Computed values

RaGa2H6 (#160) by r2SCAN (remark: doubtful) => electron effective mass 0.48 m₀
MgHg3ZnS5 (R3m) by r2SCAN => electron effective mass 0.09 m₀
Pb2ClF5 (I4mm) by PBEsol => electron effective mass 0.46 m₀
CaHgF4 (#123) by BLYP => electron effective mass 0.51 m₀
Au2Al2S2TeSe (#1) by vdW-DF-cx => electron effective mass 0.63 m₀
Li3GaP2O8 (#12) by PBEsol => electron effective mass 0.59 m₀
Rb2PbSe2O8 (R-3m) by rVV10 => electron effective mass 0.60 m₀
Al3PAs2 (#119) by TPSS (remark: doubtful) => electron effective mass 0.32 m₀
PbPtWO6 (#149) by LDA => electron effective mass 0.80 m₀
Ba2CaF6 (#71) by MS0 => electron effective mass 0.53 m₀
CsBrF2 (#194) by BEEF-vdW => electron effective mass 1.25 m₀
BeCdZn2S4 (#160) by MGGAC => electron effective mass 0.28 m₀
Ag2PbTiS2Se2 (#5) by HSE06 (remark: doubtful: it relaxed to a cell whose proportions differ from the given one's by over 8%) => electron effective mass 0.81 m₀
Bi2OSe2 (#36) by PBEsol => electron effective mass 0.29 m₀
BiSb3O6 (#7) by r2SCAN => electron effective mass 0.55 m₀
GaBP2 (#160) by r2SCAN+D3(BJ) => electron effective mass 0.31 m₀